DFT results

r²SCAN+rVV10 predicts that the (110) surface of BaIn2BiSb (P2/m) has a surface energy of 0.52 J m⁻².
r²SCAN+rVV10 gives the (1 1 2) surface plane of tetragonal AgCuFe2Te4 (I-4) (remark: may be polar) a surface energy of 0.41 J m⁻².
DFT-PBEsol gives the (01-11) surface plane of trigonal Zr2Nb3Fe7 (P-3m1) a surface energy of 2.79 J m⁻².
DFT (r2SCAN) predicts that the (10-10) surface of SiI2 (R-3) has a surface energy of 0.01 J m⁻².